First-principles data

CaMgAg4 (F-43m) | r2SCAN | density of states within about 0.4 eV of the Fermi energy 0.450 states/eV per atom
Y2Sc3GaN6 (C2/m), neutral Sc vacancy (site 2 of 2), 36-atom cell, from the pure elements | LDA (remark: doubtful: it includes the strain energy of another functional's geometry) | defect formation energy 9.24 eV
(001)-oriented MnAu5Cu6 surface (Immm, #71), 11.8 Å film | r2SCAN | calculated VBM–CBM gap 0.00 eV
Ca3TaN3 (Cmcm), neutral Ta interstitial, 28-atom cell | vdW-DF3-opt1 | calculated E_LUMO − E_HOMO 0.000 eV